Simulation summary

An O atom (bonded to 1 Ga and 3 Zn at 1.89 to 2.14 Å) in InGaZnO4 quenched into the amorphous state at 270 K ps⁻¹ (pristine structure from quench run 5) was studied in LAK on r2SCAN geometries (remark: such values missed their lab check; a learned potential made the glass), where its ¹⁷O quadrupolar coupling constant C_Q equals -3.14 MHz.
The reaction Mo(CO)6 → Mo(CO)6* (between the inhibitors) at a full inhibitor layer of butylamine (bound by BuNH2 → C4H10N* + ½ H2; 5.9 per nm²), less one molecule per cell, on clean molybdenum (110) surface (10 Pa gas pressure, 1.54 nm² cell) was studied in transition-state theory on r2SCAN+rVV10 (remark: not checked against measurements; from a constrained structure, not a true saddle; its electronic state is in doubt; the top may be a constrained point on the way into the layer; with estimated vibrations), where its log10 of the net rate per site in s⁻¹ at 150 °C, ignoring competing reactions equals -14.7, its log10 of the net rate per site in s⁻¹ at 250 °C, ignoring competing reactions equals -12.5 and its log10 of the net rate per site in s⁻¹ at 350 °C, ignoring competing reactions equals -11.0.